Simulation summary

Formula & System & Method & Remark & Result \\
\hline
free pair of neutral sodium and antimony atoms & lowest electronic state found, head-on collision, by centre-of-mass energy & scalar-relativistic Hartree-Fock & not checked against measurements & classical turning point at 1000 eV 0.514 Å; classical turning point at 3000 eV 0.3438 Å \\
an isolated pair of neutral Cs and Os atoms & lowest electronic state found, head-on collision, by centre-of-mass energy & scalar-relativistic MP2 & not checked against measurements; lacks spin-orbit coupling, which matters here & classical turning point at 1 eV 2.111 Å; classical turning point at 3 eV 1.946 Å; classical turning point at 10 eV 1.759 Å; classical turning point at 30 eV 1.543 Å; classical turning point at 100 eV 1.273 Å \\
free pair of neutral chlorine and barium atoms & lowest electronic state found, head-on collision, by centre-of-mass energy & scalar-relativistic PBE0 & not checked against measurements & classical turning point at 1000 eV 0.592 Å; classical turning point at 3000 eV 0.4014 Å \\
free pair of neutral boron and strontium atoms & lowest electronic state found, head-on collision, by centre-of-mass energy & scalar-relativistic MP2 & not checked against measurements & classical turning point at 1000 eV 0.372 Å; classical turning point at 3000 eV 0.2242 Å \\